Computed values

Within DFT-r2SCAN, interstitially incorporated Cu in amorphous Ru<sub>70</sub>Ta<sub>30</sub> (relaxed from the largest voids, mean over sites) (remark: this method missed its lab check; a learned potential made the glass; single hops understate the barrier to diffusion) is found to have a lowest barrier for a single hop of 1.37 eV.
Within DFT-r2SCAN, interstitially incorporated In in amorphous Ti<sub>37</sub>Al<sub>27</sub>C<sub>36</sub> (relaxed from the largest voids, mean over sites) (remark: this method missed its lab check; a learned potential made the glass; other atoms move most in some hops; single hops understate the barrier to diffusion) is found to have a lowest barrier for a single hop of 1.27 eV and an E<sub>sol</sub> at the saddle point of the easiest hop, referenced to bulk In of 2.45 eV.
Within PBEsol on r2SCAN geometries, an extra W atom in amorphous Ta4N5 (relaxed from the largest voids, mean over sites) (remark: the same calculation in r2SCAN missed its lab check; a learned potential made the glass; the glass settled further at some sites; single hops understate the barrier to diffusion) is found to have a lowest barrier for a single hop of 1.85 eV and an E<sub>sol</sub> at the saddle point of the easiest hop, referenced to bulk W of 2.71 eV.
Within RPBE on r2SCAN geometries, interstitially incorporated Ti in amorphous W<sub>2</sub>C (relaxed from the largest voids, mean over sites) (remark: the same calculation in r2SCAN missed its lab check; a learned potential made the glass; the glass settled further at some sites; other atoms move most in some hops; some hops end in hardly any well; single hops understate the barrier to diffusion) is found to have a lowest barrier for a single hop of 3.04 eV and an E<sub>sol</sub> at the saddle point of the easiest hop, referenced to bulk Ti of 2.30 eV.